First-principles data

Crystal & System & Method & Remark & Result \\
\hline
fluorinated α-Al2O3(0001) with 15.3×10¹⁴ F/cm² & ligand transfer F* + AlCl3 → Cl* + AlFCl2, which hands Cl to a top Al atom (originally bonded to 3 O and 3 F), 1.37 nm² surface cell & transition-state theory on HSE06-D3(BJ)//r2SCAN+rVV10 & r2SCAN+rVV10 missed its lab check on barriers; a surface atom is also pulled from its site; the products lie above the transition state & log10 of the reaction rate per free site (s⁻¹) from the gas at 1 Torr and 150 °C -13.1; log10 of the reaction rate per free site (s⁻¹) from the gas at 1 Torr and 250 °C -10.4; log10 of the reaction rate per free site (s⁻¹) from the gas at 1 Torr and 350 °C -8.5; log10(k/s⁻¹) from the adsorbed state at 150 °C -7.5; log10(k/s⁻¹) from the adsorbed state at 250 °C -3.7; log10(k/s⁻¹) from the adsorbed state at 350 °C -1.1 \\
α-cristobalite SiO2(101) with a single-silanol density of 4.9 × 10^14 cm⁻² & etch step (*O)2SiF2 + H2O(g) → (*O)SiF2(OH) + *OH (H2O breaking the Si-O back bond; once the site has reacted with 1 HF), 1.63 nm² surface cell & transition-state theory on rev-vdW-DF2//r2SCAN+rVV10 & r2SCAN+rVV10 missed its lab check on barriers; a higher saddle may lie on the way & log10 of the reaction rate per free site (s⁻¹) from the gas at 1 Torr and 25 °C -8.9; log10 of the reaction rate per free site (s⁻¹) from the gas at 1 Torr and 250 °C -4.4; log10 of the reaction rate per free site (s⁻¹) from the gas at 1 Torr and 600 °C -1.9; log10(k/s⁻¹) from the adsorbed state at 25 °C -8.3; log10(k/s⁻¹) from the adsorbed state at 250 °C 0.4; log10(k/s⁻¹) from the adsorbed state at 600 °C 5.1 \\
Si(100)-(2×1), with one H on each dimer atom & etch step (*Si)2(*SiH)Si(OCH3) + HF(g) → (*Si)2SiF(OCH3) + *SiH2 (HF breaking the Si-Si dimer bond), 1.18 nm² cell & transition-state theory on HSE06-D3(BJ)//r2SCAN+rVV10 & r2SCAN+rVV10 missed its lab check on barriers & log10 of the reaction rate per free site in s⁻¹ from the gas phase at 1 Torr and 25 °C -18.1; log10 of the reaction rate per free site in s⁻¹ from the gas phase at 1 Torr and 250 °C -9.0; log10 of the reaction rate per free site in s⁻¹ from the gas phase at 1 Torr and 600 °C -4.1; log10(k/s⁻¹) for barrier crossing from the adsorbed state at 25 °C -15.0; log10(k/s⁻¹) for barrier crossing from the adsorbed state at 250 °C -3.1; log10(k/s⁻¹) for barrier crossing from the adsorbed state at 600 °C 3.2 \\
hydroxylated monoclinic HfO2(-111) with 2.3 terminal and 2.3 bridging OH/nm² & reaction O-MoF5* + H2O → O-MoF4(OH)* + HF (co-reactant's ligand exchange; following O-H* + MoF6 → O-MoF5* + HF; the grafted Mo is bonded to two O of the surface), 1.31 nm² surface cell & transition-state theory on HSE06-D3(BJ)//r2SCAN+rVV10 & r2SCAN+rVV10 missed its lab check on barriers; a higher saddle may lie on the way; the barrier may be largely the molecule's release from another site; the reference surface relaxed to a lower form & log10 of the reaction rate per free site in s⁻¹ from the gas at 1 Torr and 400 °C -3.2; log10(k/s⁻¹) from the adsorbed state at 100 °C -13.7; log10(k/s⁻¹) from the adsorbed state at 200 °C -8.1; log10(k/s⁻¹) from the adsorbed state at 300 °C -4.5; log10(k/s⁻¹) from the adsorbed state at 400 °C -1.9 \\
In0.5Ga0.5P(001) 2×2 surface under H coverage & reaction PH3(g) + H* → PH2* + H2(g) (exchange with a surface group; the molecule's H atom bonds to the surface group's H atom, and the rest of the molecule stays on the surface) at a surface P atom, one H per dimer, 1.28 nm² cell & transition-state theory on r2SCAN+rVV10 & not checked against measurements; one random arrangement of the alloy & log10 of the reaction rate per free site in s⁻¹ from the gas at 1 Torr and 400 °C -7.2; log10 of the reaction rate per free site in s⁻¹ from the gas at 1 Torr and 550 °C -5.4; log10 of the reaction rate per free site in s⁻¹ from the gas at 1 Torr and 700 °C -4.1; log10(k/s⁻¹) from the adsorbed state at 400 °C -0.5; log10(k/s⁻¹) from the adsorbed state at 550 °C 1.7; log10(k/s⁻¹) from the adsorbed state at 700 °C 3.2 \\
4H-SiC(000-1) with all other sites capped by H & reaction SiCl2(g) + CH3* → CH2(SiHCl2)* (insertion in a surface bond) at a surface C atom, neighbouring C site occupied by H, cell area 0.98 nm² & transition-state theory on HSE06-D3(BJ)//r2SCAN+rVV10 & not checked against measurements & log10 of the reaction rate per free site in s⁻¹ from the gas at 1 Torr and 1100 °C -3.4; log10 of the reaction rate per free site in s⁻¹ from the gas at 1 Torr and 1350 °C -2.5; log10 of the reaction rate per free site in s⁻¹ from the gas at 1 Torr and 1600 °C -1.8; log10(k/s⁻¹) from the adsorbed state at 1100 °C 5.5; log10(k/s⁻¹) from the adsorbed state at 1350 °C 6.6 \\
H-terminated GaN(0001)-(2×2) with N adatoms & reaction H(g) + H* → H2(g) (abstraction by a radical) at a surface N adatom, 1.05 nm² surface cell & transition-state theory on rev-vdW-DF2//r2SCAN+rVV10 & r2SCAN+rVV10 missed its lab check on barriers & log10 of the reaction rate per free site in s⁻¹ from the gas at 1 Torr and 700 °C 5.3; log10 of the reaction rate per free site in s⁻¹ from the gas at 1 Torr and 900 °C 5.4; log10 of the reaction rate per free site in s⁻¹ from the gas at 1 Torr and 1100 °C 5.4 \\
Si(001)-(2×1)-H surface & reaction SiCl2(g) + H* → SiHCl2* (insertion in a surface bond) at a surface Ge atom next to Si, 2.36 nm² surface cell & transition-state theory on rev-vdW-DF2//r2SCAN+rVV10 & not checked against measurements & log10 of the reaction rate per free site in s⁻¹ from the gas at 1 Torr and 400 °C 0.3; log10 of the reaction rate per free site in s⁻¹ from the gas at 1 Torr and 600 °C 0.6; log10 of the reaction rate per free site in s⁻¹ from the gas at 1 Torr and 800 °C 0.9; log10 of the reaction rate per free site in s⁻¹ from the gas at 1 Torr and 1000 °C 1.1; log10(k/s⁻¹) from the adsorbed state at 400 °C 7.7; log10(k/s⁻¹) from the adsorbed state at 600 °C 8.9 \\
otherwise H-covered Ge(001)-2×1 & reaction H2S(g) → SH* + H* (dissociative adsorption) at the two atoms of one dimer (bare Ge and bare Ge), 2.56 nm² cell & transition-state theory on rev-vdW-DF2//r2SCAN+rVV10 & r2SCAN+rVV10 missed its lab check on barriers & log10 of the reaction rate per free site in s⁻¹ from the gas at 1 Torr and 300 °C 4.8; log10 of the reaction rate per free site in s⁻¹ from the gas at 1 Torr and 400 °C 4.4; log10 of the reaction rate per free site in s⁻¹ from the gas at 1 Torr and 500 °C 4.1; log10(k/s⁻¹) from the adsorbed state at 300 °C 10.2; log10(k/s⁻¹) from the adsorbed state at 400 °C 10.5; log10(k/s⁻¹) from the adsorbed state at 500 °C 10.6 \\
β-Si3N4 (0001) slab with 6.0 surface NH2 and 6.0 surface NH per square nanometer & etch step (*N)2(*NH)Si(NH2) + COF2(g) → (*N)2(*NH)SiF + NH2(COF)(g) (COF2 replacing NH2), 1.50 nm² surface cell & transition-state theory on ωB97M-V//r2SCAN+rVV10 & r2SCAN+rVV10 missed its lab check on barriers; a barrierless path may exist & log10 of the reaction rate per free site (s⁻¹) from the gas at 1 Torr and 25 °C -3.8; log10 of the reaction rate per free site (s⁻¹) from the gas at 1 Torr and 250 °C -2.1; log10 of the reaction rate per free site (s⁻¹) from the gas at 1 Torr and 600 °C -1.1; log10(k/s⁻¹) from the adsorbed state at 25 °C 0.9; log10(k/s⁻¹) from the adsorbed state at 250 °C 5.8; log10(k/s⁻¹) from the adsorbed state at 600 °C 8.4 \\
bare tetragonal SrTiO3(001), SrO-ended & etch step CH3Cl(g) → CH3 (on 1 O and 1 Sr) + Cl (on 2 Sr) (CH3Cl breaking its C-Cl bond), 1.21 nm² cell & transition-state theory on r2SCAN+rVV10 & not checked against measurements & log10 of the reaction rate per free site (s⁻¹) from the gas at 1 Torr and 25 °C -8.8; log10 of the reaction rate per free site (s⁻¹) from the gas at 1 Torr and 250 °C -4.1; log10 of the reaction rate per free site (s⁻¹) from the gas at 1 Torr and 600 °C -1.4; log10(k/s⁻¹) from the adsorbed state at 25 °C -5.6; log10(k/s⁻¹) from the adsorbed state at 250 °C 2.0; log10(k/s⁻¹) from the adsorbed state at 600 °C 6.1 \\
bare NiO(100) & etch step *Ni + *OH + HBr(g) → *Ni-Br + H2O(g) (HBr turning OH into H2O; once the site has reacted with 1 HBr), 1.38 nm² cell & transition-state theory on rev-vdW-DF2//r2SCAN+rVV10 & not checked against measurements; a barrierless path may exist; no Hubbard U & log10 of the reaction rate per free site (s⁻¹) from the gas at 1 Torr and 25 °C 4.3; log10 of the reaction rate per free site (s⁻¹) from the gas at 1 Torr and 250 °C 3.7; log10 of the reaction rate per free site (s⁻¹) from the gas at 1 Torr and 600 °C 3.4; log10(k/s⁻¹) from the adsorbed state at 25 °C 5.4; log10(k/s⁻¹) from the adsorbed state at 250 °C 8.6; log10(k/s⁻¹) from the adsorbed state at 600 °C 10.4 \\
monolayer MoS2, with one top S in 16 missing & etch step SF6(g) → F (on 3 Mo) + SF5 (near the surface, with no covalent bond to it), where the SF5 is held as an anion (SF6 breaking its S-F bond), 1.40 nm² surface cell & transition-state theory on RPBE//r2SCAN+rVV10 & not checked against measurements & log10 of the reaction rate per free site in s⁻¹ from the gas phase at 1 Torr and 25 °C -16.3; log10 of the reaction rate per free site in s⁻¹ from the gas phase at 1 Torr and 250 °C -7.8; log10 of the reaction rate per free site in s⁻¹ from the gas phase at 1 Torr and 600 °C -3.1 \\
bare germanium (001) wafer surface, 2×1 reconstructed & reaction PH3(g) → PH2* + H* (dissociative adsorption; PH2 goes to the Ga atom and H to the Ge atom) at the two atoms of one dimer (bare Ge and bare Ga), 2.56 nm² surface cell & transition-state theory on rev-vdW-DF2//r2SCAN+rVV10 & r2SCAN+rVV10 missed its lab check on barriers & log10 of the reaction rate per free site in s⁻¹ from the gas at 1 Torr and 300 °C -0.2; log10 of the reaction rate per free site in s⁻¹ from the gas at 1 Torr and 400 °C 0.2; log10 of the reaction rate per free site in s⁻¹ from the gas at 1 Torr and 500 °C 0.5 \\
clean silicon (001) 2×1 surface with one phosphorus atom in the nearest like top-layer site not bonded to the site & reaction Si2H6(g) → Si2H5* + H* (dissociative adsorption) at the two atoms of one dimer (bare Si and bare Si), 2.36 nm² surface cell & transition-state theory on RPBE//r2SCAN+rVV10 & r2SCAN+rVV10 missed its lab check on barriers & log10 of the reaction rate per free site in s⁻¹ from the gas at 1 Torr and 400 °C -1.7; log10 of the reaction rate per free site in s⁻¹ from the gas at 1 Torr and 600 °C -1.0; log10 of the reaction rate per free site in s⁻¹ from the gas at 1 Torr and 800 °C -0.5; log10 of the reaction rate per free site in s⁻¹ from the gas at 1 Torr and 1000 °C -0.2 \\
adsorbate-free GaAs(001) with the c(4×4)α structure & reaction AsH3(g) → AsH2* + H* (dissociative adsorption; AsH2 goes to the Ga atom and H to the As atom) at the two atoms of one dimer (bare Ga and bare As), mid-block dimer, 1.28 nm² periodic cell & transition-state theory on HSE06-D3(BJ)//r2SCAN+rVV10 & r2SCAN+rVV10 missed its lab check on barriers & log10 of the reaction rate per free site in s⁻¹ from the gas at 1 Torr and 400 °C -0.6; log10 of the reaction rate per free site in s⁻¹ from the gas at 1 Torr and 550 °C 0.0; log10 of the reaction rate per free site in s⁻¹ from the gas at 1 Torr and 700 °C 0.5; log10(k/s⁻¹) from the adsorbed state at 400 °C 4.1; log10(k/s⁻¹) from the adsorbed state at 550 °C 5.7; log10(k/s⁻¹) from the adsorbed state at 700 °C 6.8 \\
OH-covered wurtzite ZnO(0001) with 5.6 bridging OH groups per nm² & reaction O-InMe2* + H2O → O-InMe(OH)* + CH4 (co-reactant's ligand exchange; following O-H* + InMe3 → O-InMe2* + CH4; the grafted In is bonded to one O and one OH of the surface), 1.08 nm² surface cell & transition-state theory on r2SCAN+rVV10 & this method missed its lab check on barriers; the polar slab has an unscreened field & log10 of the reaction rate per free site in s⁻¹ from the gas at 1 Torr and 300 °C 2.5; log10 of the reaction rate per free site in s⁻¹ from the gas at 1 Torr and 400 °C 2.3; log10(k/s⁻¹) from the adsorbed state at 100 °C -0.8; log10(k/s⁻¹) from the adsorbed state at 200 °C 2.0; log10(k/s⁻¹) from the adsorbed state at 300 °C 3.8; log10(k/s⁻¹) from the adsorbed state at 400 °C 5.0 \\
(10-10) face of AlN with all outermost Al singly NH2-terminated and all outermost N singly H-terminated & reaction N-AlEt2* + H → N-AlEt(CH2CH2)* + H2 (hydrogen abstraction by a radical; following N-H* + AlEt3 → N-AlEt2* + C2H6; the grafted Al is bonded to one N and one NH2 of the surface), 0.93 nm² supercell & transition-state theory on RPBE//r2SCAN+rVV10 & not checked against measurements & log10 of the reaction rate per free site (s⁻¹) from the gas phase at 1 Torr and 100 °C 5.7; log10 of the reaction rate per free site (s⁻¹) from the gas phase at 1 Torr and 200 °C 5.7; log10 of the reaction rate per free site (s⁻¹) from the gas phase at 1 Torr and 300 °C 5.7 \\